Calculated properties

C$_{32}$H$_{28}$N$_{2}$O$_{6}$S$_{2}$ (space group P$\bar{1}$, #2) / r2SCAN+rVV10 shifted to the HSE06 gap / direct absorption onset at α = 1 μm⁻¹ 3.12 eV / theoretical absorption onset relative to the band gap 0.01 eV / direct absorption onset at α = 10 μm⁻¹ 3.12 eV / direct absorption coefficient at 589 nm 0.00 per μm / theoretical maximum power conversion efficiency of a 0.5 μm thick solar cell from direct absorption 3.1 %
Zr3RhZn2 (space group P4/mmm) / r2SCAN meta-GGA / bulk elastic modulus 131 GPa
Li2PbGeTe4 (space group Cm) / r2SCAN+rVV10 / 6s-projected electron count per Pb site in the occupied bands 1.9 / barycentre of the filled part of the Pb 6s band referenced to the valence band edge E$_{v}$ -7.86 eV / 6p-projected electron count per Pb site in the occupied bands 1.7 / 4s-projected electron count per Ge site in the occupied bands 1.4 / barycentre of the filled part of the Ge 4s band referenced to the valence band edge E$_{v}$ -9.32 eV / 4p-projected electron count per Ge site in the occupied bands 2.5
As3 In4 P1 (space group Pmm2, #25) / r2SCAN+rVV10 / shear modulus 29.8 GPa / Young modulus 77.3 GPa / Poisson's ratio σ 0.29 / crystal density 5.41 g cm⁻³ / bulk modulus (K) 62.6 GPa / universal anisotropy index A^U 0.69